First-principles data

At the r2SCAN+rVV10 level, clean amorphous InGaZnO4 with adsorbed H2O (molecularly adsorbed at 0.86 per nm²) (remark: one small patch, and a learned potential made the glass; at best metastable, as a reacted form is lower in r2SCAN+rVV10) shows a net Bader charge on the adsorbate of 0.02 e and a vacuum level shift on adsorption of -0.61 eV.

At the ωB97X-D3(BJ) level, gaseous ReI5 (name: rhenium pentaiodide) shows a zero-point energy of 0.097 eV, a lowest harmonic wavenumber of 36 cm-1 and a highest harmonic wavenumber of 251 cm-1.

At the rev-vdW-DF2 level, COOH/δ-Ni2Si(100) (Ni-terminated, axes b < a < c) shows a net Bader charge on the adsorbate of -0.45 e, a work function change on adsorption (one adsorbate per 1.05 nm²) of -0.17 eV and a highest harmonic wavenumber of the adsorbate of 3468 cm-1.

According to DFT-r2SCAN, an O atom (bonded to 4 In; 3.32 Å from the defect) at interstitial H (charge +1; as a hydroxyl; nearest metals Zn at 2.5 Å, Zn at 2.5 Å, Zn at 2.5 Å, In at 2.6 Å and In at 2.7 Å) in amorphous multicomponent oxide with In, Ga and Zn cations in a mole ratio of 2:1:2 (remark: such values missed their lab check; a learned potential made the glass; the structure isn't a minimum in HSE06) has a quadrupole coupling C_Q of ¹⁷O of -2.17 MHz and a field-gradient asymmetry η of 0.82.

At the DFT (LDA) level, wurtzite GaN with 4.17% Mg and 2.08% Nb on the cation sublattice (zero external stress, random alloy modelled by one Ga45Mg2NbN48 SQS, no domain walls) (remark: not checked against measurements) shows a piezoelectric constant e33 of 0.90 C/m², a piezoelectric constant e31 of -0.47 C/m², a piezoelectric constant e15 of -0.31 C/m² and a piezoelectric constant e31,f of a clamped film of -0.71 C/m².

At the DLPNO-CCSD(T)/CBS//B3LYP-D4 plus ωB97M-V/SMD solvation level, the aqueous cleavage of the Si-H bond of Si(BH3⁻)(SiH3)(OH)-H (a cluster model of silicon with boron) by OH⁻ (1 M etchant, 3 more waters treated explicitly, associative channel) (remark: this method missed its lab check; continuum solvation is poor at so high a charge) shows a Gibbs energy of the product complex relative to the separated reactants (25 °C) of -60.7 kJ/mol.

According to r2SCAN-D4//ωB97X-D3(BJ), gaseous AlH3(OH2) (name: aquatrihydridoaluminium) (remark: not checked against measurements) has a vertical ionization energy of 9.85 eV and an adiabatic ionization energy of 8.81 eV.

According to harmonic transition-state theory on rev-vdW-DF2, the reaction Ta(CH3)(NH2)Cl2* + H* → Ta(NH2)Cl2* + CH4* on N-terminated ε-TaN(10-11) (remark: this method missed its lab check on barriers; a lower path, on which other bonds change too, may exist; a much lower path may exist) has a log10 of the forward rate constant in s⁻¹ (200 °C, per site at unit coverages) of -5.5, a log10 of the forward rate constant in s⁻¹ (300 °C, per site at unit coverages) of -2.1, a log10 of the forward rate constant in s⁻¹ (400 °C, per site at unit coverages) of 0.3 and a log10 of the backward rate constant in s⁻¹ (300 °C, per site at unit coverages) of 1.0.

At the DFT-r2SCAN level, a threefold-coordinated Si atom (O_3≡Si•) near the interface of SiO2 on polar 4H-SiC faces (4.6 Å into the amorphous SiO2 from interface 1, the Si face, (0001), of 4H-SiC against SiO2, total charge 0, reaction: Si-F + H2O → Si-OH + HF) (remark: one path at one site in one model; not checked against measurements) shows a reaction energy (final less initial state) of 0.42 eV.

According to B2GP-PLYP-D3(BJ)//ωB97X-D3(BJ), the gas-phase dissociative ionization e⁻ + CH2CHO → C2H3⁺ + O + 2 e⁻ (parent molecule: vinoxy radical) (remark: not checked against measurements) has a thermochemical threshold energy at 0 K of 13.95 eV.

At the r2SCAN+rVV10 level, tricarbonyl(trimethylenemethane)ruthenium adsorbed on a full inhibitor layer of benzotriazole (bound by benzotriazole + NH2* → C6H4N3* + NH3; 3.4 per nm²) on a-Si3N4 slab terminated by NH2 (4.3 nm⁻²) and NH (4.3 nm⁻²) (cell footprint 1.16 nm²) (remark: one patch of a glass that a learned potential made; the slab has a lower form) shows a shortest distance from the molecule's H to an inhibitor's H of 2.17 Å, a height of the precursor's Ru above the undisturbed layer's top heavy atom of 1.3 Å and a net Bader charge of the adsorbed molecule of -0.03 e.

According to r2SCAN-D4/SMD//B3LYP-D4, aqueous hydrolysis of Si(CH3)3-OCH2CH3 at the Si–O linkage (3 additional explicit water molecules, pure water, direct pathway without an adduct) (remark: this method missed its lab check) has a Gibbs energy of the reactant complex relative to the separated reactants (25 °C) of 16.1 kJ/mol, a Gibbs energy of the transition state relative to the separated reactants (Si-O forms, Si-O breaks and 4 H transfers, 25 °C) of 133.3 kJ/mol and a Gibbs energy of the product complex relative to the separated reactants (25 °C) of 9.6 kJ/mol.